Calculated properties

* Ni$_{3}$Ge (Fm$\bar{3}$m): r2SCAN mean Bader basin volume (Ni) 10.6 Å³, mean Bader basin volume (Ge) 12.6 Å³
* Sr$_{2}$Ag$_{3}$ (Immm): r2SCAN mean Bader basin volume (Sr) 21.8 Å³, mean Bader basin volume (Ag) 31.2 Å³
* Mn3PdAl4 (Pmmm): r2SCAN mean Bader basin volume (Mn) 15.7 Å³, mean Bader basin volume (Pd) 22.9 Å³, mean Bader basin volume (Al) 10.4 Å³
* Ti$_{2}$V$_{2}$Al$_{3}$ (Cmmm): r2SCAN mean Bader basin volume (Ti) 12.6 Å³, mean Bader basin volume (V) 14.4 Å³, mean Bader basin volume (Al) 17.1 Å³
* Ta$_{6}$C$_{3}$N (R3): r2SCAN mean Bader basin volume (Ta) 13.9 Å³, mean Bader basin volume (C) 11.0 Å³, mean Bader basin volume (N) 10.0 Å³
* Ba$_{4}$Te$_{3}$F$_{2}$ (C2/m): r2SCAN+rVV10 mean Bader basin volume (Ba) 28.0 Å³, mean Bader basin volume (Te) 52.2 Å³, mean Bader basin volume (F) 16.8 Å³
* Ca3Sc2Si3O12 (Ia-3d): r2SCAN mean Bader basin volume (Ca) 11.3 Å³, mean Bader basin volume (Sc) 8.1 Å³, mean Bader basin volume (Si) 2.9 Å³, mean Bader basin volume (O) 14.2 Å³
* Y$_{2}$NiTiO$_{6}$ (R3): r2SCAN+U mean Bader basin volume (Y) 12.6 Å³, mean Bader basin volume (Ni) 8.8 Å³, mean Bader basin volume (Ti) 6.7 Å³, mean Bader basin volume (O) 12.6 Å³